Computed values

Q: What does r2SCAN+rVV10 give for the etch step F2(g) → F (on a further Si) + F (on the site's own Si), with the surface's Si-Si (the named bond) parted (the first reaction of F2 near the Si-Si back bond of (*O)(*Si)(*SiH)SiH; O inserted in one of its back bonds) on (100) silicon with a 2×1 dimer reconstruction and every dimer atom singly H-terminated (1.18 nm² cell)?
A: The Δμ_z per cell (surface with adsorbed products − initial surface, z pointing out of the surface) is -0.13 e Å.

Task: estimate the r2SCAN+rVV10 result for the etch step (*O)2Si(OH)2 + H2O(g) + NH3(g) → (*O)Si(OH)3 + *OH + NH3(g) (H2O breaking the Si-O back bond, with NH3 as the proton's relay; once the site has reacted with 1 H2O) on α-cristobalite SiO2(101) with 4.9 single silanols per nm² (1.63 nm² cell) (remark: the saddle covers only a later part of the step).
Answer: change in the slab's outward dipole per simulation cell on going from the unreacted surface to the saddle point 0.75 e Å